First-principles data

DFT (PBEsol) run on cubic Be3Al2Ge3As8 (I-43m, no. 217) finished: magnetic moment = 0.0 μB per atom
evGW0 run on orthorhombic TaO(PO4) (Pnma, no. 62) finished: calculated band gap = 5.8 eV
r2SCAN meta-GGA run on rhombohedral VWMnFe3Al2 (R3m, no. 160) finished: formation energy = -0.2 eV per atom
r2SCAN meta-GGA run on monoclinic InSnI4 (Pm, no. 6) finished: density = 4.24 g/cm³, cohesive energy = 2.32 eV/atom
r²SCAN+rVV10 run on CaAg2SnO4 (C2/c) finished: volume = 15 Å³ per atom
r²SCAN+rVV10 run on monoclinic Zn2P2S6 (C2/c, no. 15) finished: barrier to sliding = 0.95 meV/Å², barrier to sliding, at the harder gap if there are two = 0.95 meV/Å²
r2SCAN meta-GGA run on cubic ordered In0.75Al0.25P (P-43m, no. 215) finished: formation energy = -0.5 eV per atom
r2SCAN meta-GGA run on trigonal Ti4Ge2C3 (P-3m1, no. 164) finished: volume = 12 Å³ per atom